Calculated properties

gaseous GeCl3I, name: trichloroiodogermane by binary-encounter-Bethe (BEB) theory on Hartree-Fock orbitals with an ωB97M-V threshold (remark: not checked against measurements) -> total electron-impact ionization cross section at 12 eV 0.663 Å², total electron-impact ionization cross section at 15 eV 2.62 Å², total electron-impact ionization cross section at 20 eV 6.86 Å², total electron-impact ionization cross section at 30 eV 12.2 Å², total electron-impact ionization cross section at 50 eV 16.1 Å², total electron-impact ionization cross section at 70 eV 16.5 Å²
gaseous PH2(CF3), name: (trifluoromethyl)phosphine by binary-encounter-Bethe (BEB) theory on Hartree-Fock orbitals with an ωB97M-V threshold (remark: not checked against measurements) -> total electron-impact ionization cross section at 12 eV 0.122 Å², total electron-impact ionization cross section at 15 eV 0.540 Å², total electron-impact ionization cross section at 20 eV 1.66 Å², total electron-impact ionization cross section at 30 eV 4.07 Å², total electron-impact ionization cross section at 50 eV 6.58 Å², total electron-impact ionization cross section at 70 eV 7.48 Å²
gaseous AcOEt, name: ethyl acetate by binary-encounter-Bethe (BEB) theory on Hartree-Fock orbitals with an ωB97M-V threshold (remark: not checked against measurements) -> total electron-impact ionization cross section at 12 eV 0.136 Å², total electron-impact ionization cross section at 15 eV 0.675 Å², total electron-impact ionization cross section at 20 eV 2.89 Å², total electron-impact ionization cross section at 30 eV 6.89 Å², total electron-impact ionization cross section at 50 eV 10.7 Å², total electron-impact ionization cross section at 70 eV 11.9 Å²
gaseous Hf(CF3)Cl3, name: trichloro(trifluoromethyl)hafnium by binary-encounter-Bethe (BEB) theory on Hartree-Fock orbitals with an ωB97M-V threshold (remark: not checked against measurements; Hartree-Fock's electronic state may differ from DFT's) -> total electron-impact ionization cross section at 12 eV 0.0400 Å², total electron-impact ionization cross section at 15 eV 0.726 Å², total electron-impact ionization cross section at 20 eV 3.93 Å², total electron-impact ionization cross section at 30 eV 9.06 Å², total electron-impact ionization cross section at 50 eV 13.9 Å², total electron-impact ionization cross section at 70 eV 15.4 Å²
gaseous SnCl(OH)3, name: chlorotrihydroxotin by binary-encounter-Bethe (BEB) theory on Hartree-Fock orbitals with an ωB97M-V threshold (remark: not checked against measurements) -> total electron-impact ionization cross section at 12 eV 0.0255 Å², total electron-impact ionization cross section at 15 eV 0.787 Å², total electron-impact ionization cross section at 20 eV 3.04 Å², total electron-impact ionization cross section at 30 eV 6.65 Å², total electron-impact ionization cross section at 50 eV 9.93 Å², total electron-impact ionization cross section at 70 eV 10.9 Å²
gaseous CHCl3, name: trichloromethane by binary-encounter-Bethe (BEB) theory on Hartree-Fock orbitals with an ωB97M-V threshold (remark: not checked against measurements) -> total electron-impact ionization cross section at 12 eV 0.0634 Å², total electron-impact ionization cross section at 15 eV 1.16 Å², total electron-impact ionization cross section at 20 eV 3.67 Å², total electron-impact ionization cross section at 30 eV 7.33 Å², total electron-impact ionization cross section at 50 eV 10.4 Å², total electron-impact ionization cross section at 70 eV 11.0 Å²
gaseous ZrF4(C2H4), name: (ethylene)tetrafluorozirconium by binary-encounter-Bethe (BEB) theory on Hartree-Fock orbitals with an ωB97M-V threshold (remark: not checked against measurements; Hartree-Fock's electronic state may differ from DFT's) -> total electron-impact ionization cross section at 12 eV 0.0351 Å², total electron-impact ionization cross section at 15 eV 0.333 Å², total electron-impact ionization cross section at 20 eV 1.67 Å², total electron-impact ionization cross section at 30 eV 5.27 Å², total electron-impact ionization cross section at 50 eV 9.07 Å², total electron-impact ionization cross section at 70 eV 10.6 Å²
gaseous CH2=CHCN, name: acrylonitrile by binary-encounter-Bethe (BEB) theory on Hartree-Fock orbitals with an ωB97M-V threshold (remark: not checked against measurements) -> total electron-impact ionization cross section at 12 eV 0.124 Å², total electron-impact ionization cross section at 15 eV 0.632 Å², total electron-impact ionization cross section at 20 eV 2.05 Å², total electron-impact ionization cross section at 30 eV 4.44 Å², total electron-impact ionization cross section at 50 eV 6.64 Å², total electron-impact ionization cross section at 70 eV 7.24 Å²
gaseous YCl3(SMe2), name: trichloro(dimethyl sulfide)yttrium by binary-encounter-Bethe (BEB) theory on Hartree-Fock orbitals with an ωB97M-V threshold (remark: not checked against measurements; Hartree-Fock's electronic state may differ from DFT's) -> total electron-impact ionization cross section at 12 eV 0.197 Å², total electron-impact ionization cross section at 15 eV 2.95 Å², total electron-impact ionization cross section at 20 eV 8.15 Å², total electron-impact ionization cross section at 30 eV 15.1 Å², total electron-impact ionization cross section at 50 eV 20.7 Å², total electron-impact ionization cross section at 70 eV 21.7 Å²
gaseous Si(CH2tBu)F3, name: trifluoro(neopentyl)silane by binary-encounter-Bethe (BEB) theory on Hartree-Fock orbitals with an ωB97M-V threshold (remark: not checked against measurements) -> total electron-impact ionization cross section at 12 eV 0.0687 Å², total electron-impact ionization cross section at 15 eV 0.795 Å², total electron-impact ionization cross section at 20 eV 3.67 Å², total electron-impact ionization cross section at 30 eV 9.41 Å², total electron-impact ionization cross section at 50 eV 15.0 Å², total electron-impact ionization cross section at 70 eV 16.7 Å²
gaseous C2H3Cl, name: chloroethylene by binary-encounter-Bethe (BEB) theory on Hartree-Fock orbitals with an ωB97M-V threshold (remark: not checked against measurements) -> total electron-impact ionization cross section at 12 eV 0.289 Å², total electron-impact ionization cross section at 15 eV 1.04 Å², total electron-impact ionization cross section at 20 eV 2.72 Å², total electron-impact ionization cross section at 30 eV 5.25 Å², total electron-impact ionization cross section at 50 eV 7.36 Å², total electron-impact ionization cross section at 70 eV 7.79 Å²
gaseous AlCl2(OSiH3), name: dichloro(siloxo)aluminium by binary-encounter-Bethe (BEB) theory on Hartree-Fock orbitals with an ωB97M-V threshold (remark: not checked against measurements) -> total electron-impact ionization cross section at 12 eV 0.0588 Å², total electron-impact ionization cross section at 15 eV 1.23 Å², total electron-impact ionization cross section at 20 eV 4.50 Å², total electron-impact ionization cross section at 30 eV 9.08 Å², total electron-impact ionization cross section at 50 eV 12.7 Å², total electron-impact ionization cross section at 70 eV 13.4 Å²